Computed values

Hf3VS4Se4 in Pm, sheet, 2 layers / LDA / net moment 0.1 μB per atom
L12 Pd$_3$V(111) slab, 4.4 Å film / HSE06 / net moment 0.5 μB per atom
manganese titanium sulfide (Mn$_2$TiS$_4$) in Cm, No. 8, (010) facet, 6.4 Å film / LDA / net moment 0.8 μB per atom
Fe-Rh-Zn compound Fe$_4$Rh$_5$Zn in P4/mmm, No. 123, (110) facet, 4.2 Å film / r²SCAN / net moment 1.8 μB per atom
Co-Pd compound CoPd$_2$ in C2/m, No. 12 / HISS / net moment 0.9 μB per atom
Ni2Cu in I41/amd, (001) surface, 15.7 Å film / HSE06 / net moment 0.6 μB per atom
Sc-Rh-Co compound Sc$_3$RhCo$_2$ in P4/mmm, No. 123, (101) facet, 8.9 Å film / PBEsol / net moment 0.1 μB per atom
Rh-Co compound RhCo in I4$_1$/amd, No. 141, (110) facet, 5.1 Å film / r²SCAN+rVV10 / net moment 1.6 μB per atom
Fe-Zn-Al compound Fe$_2$ZnAl in I$\bar{4}$m2, No. 119 / LDA / net moment 1.0 μB per atom
chromium tantalum niobium carbide (Cr$_2$TaNbC$_4$) in R$\bar{3}$m, No. 166, (11$\bar{2}$0) facet, 4.6 Å film / HSE06 / net moment 0.5 μB per atom
La2MnRh4B4 in C2/m / PBEsol / net moment 0.1 μB per atom
Ni$_2$Co$_2$GeSi$_3$(110) slab in Fmm2, No. 42, 8.8 Å film / LDA / net moment 0.0 μB per atom
BaCoAuP in P4/nmm, (100) surface, 7.6 Å film / BEEF-vdW / net moment 0.0 μB per atom
hafnium titanium iridium oxide (Hf$_2$TiIrO$_8$) in Cmm2, No. 35, (100) facet, 10.0 Å film / HSE06 / net moment 0.1 μB per atom
Ba-Mn-Bi compound BaMn$_2$Bi$_2$ in P2$_1$/m, No. 11 / HSE06 (remark: not the ground state; doubtful: it relaxed to a cell whose proportions differ from the given one's by over 8%) / net moment 2.0 μB per atom
Cs2OsCl6 in Fm-3m, (111) surface, 11.7 Å film / r²SCAN / net moment 0.2 μB per atom
La-Fe compound La$_2$Fe$_3$ in P$\bar{3}$m1, No. 164 / MS-PBEl / net moment 0.8 μB per atom
PbRuTeO6 in P312, (11-20) surface, 5.3 Å film / HSE03 / net moment 0.0 μB per atom
copper vanadium fluoride (CuV$_2$F$_{12}$) in P$\bar{1}$, No. 2, 2D sheet, 2 layers / r²SCAN+D3(BJ)-ATM / net moment 0.1 μB per atom
Co-Pt-Ni-Al compound CoPtNiAl in R3m, No. 160, (11$\bar{2}$0) facet, 8.1 Å film / r²SCAN / net moment 0.6 μB per atom
vanadium aluminum oxide (VAlO$_3$) in P2$_1$/m, No. 11, (100) facet, 19.6 Å film / PBEsol (remark: not the ground state) / net moment 0.4 μB per atom
Ru-Co-Ni-Cu compound RuCo$_2$Ni$_3$Cu$_2$ in C2/m, No. 12 / PBEsol / net moment 0.6 μB per atom
zirconium tungsten cobalt silicide (ZrWCoSi$_2$) in I$\bar{4}$m2, No. 119, (100) facet, 7.5 Å film / rVV10 / net moment 0.0 μB per atom
In$_2$AgMnSe$_2$S$_2$ in Fmm2, No. 42 / HSE06 / net moment 0.6 μB per atom